Calculated properties

## rhombohedral LuBiO₃ (lutetium bismuth oxide) (R3c), (112̄0) surface plane, 5.9 Å thick film
DFT (PBEsol) results
valence band maximum below the vacuum level: 5.3 eV

## monoclinic Sc₂Ga₃AlN₆ (scandium gallium aluminum nitride) (C2/m), (100) surface plane, 4.5 Å thick film
DFT (PBEsol) results
valence band maximum below the vacuum level: 3.2 eV

## tetragonal LiAg₃Cl₄ (lithium silver chloride) (I4̄2m), (100) surface plane, 8.7 Å thick film
HSE06 hybrid DFT results
valence band maximum below the vacuum level: 8.1 eV

## tetragonal Li₃UO₄ (lithium uranium oxide) (I4/mmm), (100) surface plane, 11.1 Å thick film
HSE06 hybrid DFT results
remark: doubtful: the result may owe much to the strain of another method's geometry
valence band maximum below the vacuum level: 3.3 eV

## CdSnZnO3 (P21/m), (010) surface, 4.4 Å film
TM results
valence band maximum below the vacuum level: 5.4 eV

## BiAs3Se6 (P21/m), (100) surface, 21.9 Å film
r2SCAN meta-GGA results
valence band maximum below the vacuum level: 5.3 eV

## monoclinic ClCoF (P2₁/m), two-dimensional structure, 2L
HSE06 hybrid DFT results
valence band maximum below the vacuum level: 8.1 eV

## monoclinic GeO₄Si (010) (Pc), 21.2 Å thick film
DFT (PBEsol) results
valence band maximum below the vacuum level: 8.0 eV

## vacancy-ordered double perovskite rubidium hexabromopalladate (110) (Fm3̄m), 10.9 Å thick film
DFT (PBEsol) results
valence band maximum below the vacuum level: 6.3 eV

## Bi₄S₂Sb₂Te₇, two-dimensional structure
rev-vdW-DF2 results
remark: doubtful
valence band maximum below the vacuum level: 5.6 eV

## monoclinic CaGaI₃ (calcium gallium iodide) (C2/m), (110) surface plane, 6.5 Å thick film
DFT (PBEsol) results
valence band maximum below the vacuum level: 5.9 eV

## rhombohedral Al₄As₃GaP₂ (112̄0) (R3m), 5.9 Å thick film
DFT-LDA results
valence band maximum below the vacuum level: 5.6 eV

## tetragonal BaCa₃Pd intermetallic (I4mm), (100) surface plane, 5.7 Å thick film
DFT (PBEsol) results
valence band maximum below the vacuum level: 2.5 eV

## orthorhombic barium sulfate (BaSO₄) (Pnma), (001) surface plane, 10.7 Å thick film
r2SCAN meta-GGA results
valence band maximum below the vacuum level: 6.9 eV

## cubic NbMnIrAl intermetallic (F4̄3m), (110) surface plane, 4.3 Å thick film
r2SCAN meta-GGA results
remark: doubtful
valence band maximum below the vacuum level: 4.5 eV

## Pb3Sn2Se5 (R-3m), (11-20) surface, 6.4 Å film
HSE06 hybrid DFT results
valence band maximum below the vacuum level: 4.3 eV

## monoclinic YAgS₂ (yttrium silver sulfide) (C2), (100) surface plane, 16.6 Å thick film
HSE06 hybrid DFT results
valence band maximum below the vacuum level: 6.6 eV

## rhombohedral SrRhF₆ (strontium rhodium fluoride) (R3̄m), (112̄0) surface plane, 3.6 Å thick film
r2SCAN+D3(BJ) results
valence band maximum below the vacuum level: 7.5 eV

## Pt3Se4Te2, Bi substituting for Pt (next to 3 Se and 3 Te) in a sheet, 1 in 9
HISS results
remark: doubtful
valence band maximum below the vacuum level: 5.3 eV

## Bi5SbS3Te6, sheet
HSE03 results
remark: doubtful
valence band maximum below the vacuum level: 5.5 eV

## orthorhombic Pb₂SnS₃ (lead tin sulfide) (Immm), (100) surface plane, 8.3 Å thick film
r2SCAN meta-GGA results
valence band maximum below the vacuum level: 4.6 eV

## tetragonal Ca₃W₂N₆ (calcium tungsten nitride) (I4/mmm), (101) surface plane, 3.8 Å thick film
HSE06 hybrid DFT results
valence band maximum below the vacuum level: 5.2 eV

## CsZnBr3 (C2/m), (001) surface, 17.4 Å film
HSEsol results
valence band maximum below the vacuum level: 7.2 eV

## HfZrS2Se2, sheet
DFT (PBEsol) results
valence band maximum below the vacuum level: 5.7 eV